{"formula": "YRhPdZn", "sg": "F4̄3m, #216", "case": "(110) surface, 6.8 Å slab", "xc": "SevenNet-l3i5 (machine-learned potential)", "surface energy per unit area [J/m^2]": 0.7}
{"formula": "rhombohedral tetraaluminium tricarbide", "case": "Ag_Al (site 1 of 2), 1/16 substitution", "xc": "r2SCANh", "calculated energy gap between occupied and unoccupied states [eV]": 0.000}
{"formula": "InGa₄N₂As₃", "sg": "R3m, #160", "case": "(112̄0) surface, 5.6 Å slab", "xc": "N12", "remark": "doubtful: it includes the strain energy of another functional's geometry", "surface energy per unit area [J/m^2]": 0.3}
{"formula": "Fe₂TlS₂", "sg": "I4/mmm, #139", "case": "Co_Fe, 1/10 substitution", "xc": "PBEsol", "substitution energy E_sub [eV]": 0.2}
{"formula": "Ta₂V₃W", "sg": "R3̄m, #166", "case": "neutral v_V, relative to the pure elements, supercell of 24 atoms", "xc": "PBEsol", "E_f [eV]": 3.5}
{"formula": "PbSnO₃ (lead metastannate)", "sg": "R3̄, #148", "case": "(112̄0) surface, 10.9 Å slab", "xc": "r2SCAN", "CBM depth below vacuum [eV]": 3.2}
{"formula": "HfTi2N3", "sg": "P4/nmm", "case": "C substituting for N (next to 6 Ti), 1 in 24", "xc": "HSE06", "mean density of states in a window of roughly ±0.4 eV centred on EF [states/eV per atom]": 0.300}
{"formula": "NaAlSe₂", "sg": "I4̄2d, #122", "case": "(110) surface, 4.7 Å slab", "xc": "r2SCAN", "surface energy per unit area [J/m^2]": 0.2}
{"formula": "AgInBi", "sg": "F4̄3m, #216", "case": "(110) surface, 4.8 Å slab", "xc": "PBEsol", "remark": "doubtful", "mean density of states in a window of roughly ±0.2 eV centred on EF [states/eV per atom]": 0.553}
{"formula": "Zr3WN6", "sg": "Cmc21", "case": "neutral W vacancy, 40-atom cell", "xc": "PBEsol", "average outward breathing displacement of the defect's nearest neighbours [Å]": -0.450, "max. displacement of host atoms [Å]": 1.807}
{"formula": "HfNi8", "sg": "I4/mmm", "case": "(110) surface, 10.7 Å film", "xc": "HSE06", "magnetic moment per atom [μ_B/atom]": 0.5}
{"formula": "Nb₂Ni₇", "sg": "C2/m, #12", "xc": "PBEsol", "mean density of states in a window of roughly ±0.4 eV centred on EF [states/eV per atom]": 0.891, "VRH shear modulus G [GPa]": 99.17, "Hill-averaged Young's modulus [GPa]": 261.5, "VRH Poisson's ratio": 0.319}
{"formula": "Ag₂HgI₄ (silver mercuric iodide)", "sg": "I4̄2m, #121", "case": "(101) surface, 22.6 Å slab", "xc": "PBEsol", "CBM depth below vacuum [eV]": 4.5}
{"formula": "In₅P₄Sb", "case": "(010)-cut slab, film thickness ~11 Å, {110}-oriented with respect to the parent cubic axes, As in place of the outermost P", "xc": "PBEsol", "CBM depth below vacuum [eV]": 4.1}
{"formula": "BaAu₃Si", "sg": "R3m, #160", "case": "(112̄0) surface, 13.5 Å slab", "xc": "HSE03", "calculated band gap [eV]": 0.0}
{"formula": "W2S3Te", "case": "Se substituting for S (site 2 of 3) in a sheet, 16.7% Se", "xc": "HISS", "remark": "doubtful: the k-mesh, or the interpolation on it, may be too coarse", "calculated largest Eg near the Fermi energy [eV]": 2.173, "calculated energy gap between occupied and unoccupied states [eV]": 2.173}